Calculated properties

HSE06 gives Cd2 Hg1 Se5 Zn2 [R3m] a computed direct band gap of 1.089 eV.
PBEsol gives FeCoAl2 [P4/mmm] a C12 of 155.6 GPa, a C13 of 129.7 GPa, a C33 of 314.6 GPa, a C44 of 151.1 GPa, a maximum site-projected spin moment of 0.617 μ_B and a ν (Hill average) of 0.247.
SOGGA11 predicts that Pt1 V7 [I4/mmm] has a density of states N(E) averaged over approximately EF ± 0.2 eV of 0.758 states/eV per atom.
LDA gives Ba3 Ca1 O4 [Cmmm] a reciprocal of the direction-averaged inverse hole effective mass of 0.872 m_0.
MS0 gives B1 Cu1 Ge1 S4 [I-4] a formation enthalpy of -0.40 eV atom⁻¹.
r2SCAN+D3(BJ) gives Se1 Te1 Zr1 [Immm] (at 4.5 GPa) a mean atomic volume of 26.6 Å3/atom.
PET-OMat-S (machine-learned potential) predicts that Ni3 S4 Sn1 [P-43m] has a G_VRH of 17.55 GPa, a VRH Young's modulus of 46.13 GPa, a C11 of 71.27 GPa, a C12 of 26.58 GPa, a C44 of 14.92 GPa and a ν (Hill average) of 0.315.
r2SCAN gives Au1 V8 [I4/mmm] a cell parameter a of 8.928 Å, a c of 3.091 Å, a ρ_calc of 8.147 g/cm3, a mean NN distance of 2.543 Å, a shortest Au–X distance (X in the first shell) of 2.690 Å and a longest center-to-vertex distance in the Au coordination polyhedron of 3.091 Å.
PBEsol predicts that Zr2FeIr2CoAl2 [P-4m2] (on the lattice of Ti2FeIr2CoAl2) has a density of states N(E) averaged over approximately EF ± 0.2 eV of 0.360 states/eV per atom, a spin polarisation near the Fermi level of -8.78 % and a maximum site-projected spin moment of 0.758 μ_B.
HSE06 gives Li4 Nb1 O12 Ta3 [Im-3m] a ρ_calc of 5.893 g/cm3, a mean NN distance of 2.121 Å, a cell parameter a of 7.841 Å and an avg. NN distance at the Li site (12 neighbors) of 2.772 Å.
r2SCAN gives Ir3 Sc4 [R-3m] (uniaxially strained by +0.5% along [11-20]) a mean atomic volume of 18.6 Å3/atom.
PBEsol gives Ag1 Ge2 Ti1 [P4/nmm] a mean atomic volume of 16.1 Å3/atom.